Computed values

Formula & Case & Theory & Remark & Core-level F 1s binding energy (from the vacuum level of the adsorbate-free surface, calibrated to one measured line) [eV] \\
\hline
chlorinated m-HfO2(-111) slab with Cl densities of 2.3 nm⁻² (terminal) and 6.9 nm⁻² (bridging) & F atom (bonded to 2 Hf of the surface) of reacted HF (split into F (on Hf) and H (on Cl)), coverage 0.76 per nm² & r²SCAN ΔSCF on r²SCAN+rVV10 geometries & its lab check passed, but had no case like this; other products may be lower & 691.24 \\
Si(100)-(2×1) with two F atoms per dimer, one at each end & surface F atom (bonded to Si, and to Al of the adsorbate; level with the adsorbate-free surface's top heavy atom) beside intact adsorbed AlMe2(OiPr), coverage 0.85 per nm² & r²SCAN ΔSCF on r²SCAN+rVV10 geometries & its lab check passed, but had no case like this; at best metastable, as a reacted form is lower & 693.20 \\